Simulation summary

Within SevenNet-0 (machine-learned potential), ordered Ta₀.₅Nb₀.₅P (Imm2) (biaxial ε∥ = +1.2%, (010) plane) is found to have a lowest optical phonon at the zone centre (negative if imaginary) of 108.4 cm⁻¹.

Within DFT-PBEsol, the potassium tantalum oxide KTaO₃ (Pm3̄m) (biaxial ε∥ = -2.4%, (001) plane) is found to have a density of 7.291 g/cm³, a mean distance to the nearest neighbour of 2.122 Å, a shortest distance from Ta to its first shell of neighbours of 1.947 Å, a longest distance from Ta to its first shell of neighbours of 2.013 Å and a strain normal to the (001) plane of 0.880 %. When unstrained KTaO3 (cubic perovskite, Pm-3m) is measured, the density is 7.022 g/cm³ (calculated from crystal structure).

Within DFT (LDA), the lithium aluminum sulfide LiAlS₂ (R3̄m) is found to have a formation energy of -1.39 eV/atom.

Within DFT-PBEsol, the vanadium tin nitride V₅SnN₆ (C2/m) is found to have a density of 6.888 g/cm³, a mean distance to the nearest neighbour of 2.015 Å, a lattice constant a of 5.264 Å, a lattice constant b of 8.723 Å, a lattice constant c of 5.031 Å and a β of the conventional cell of 107.3 °.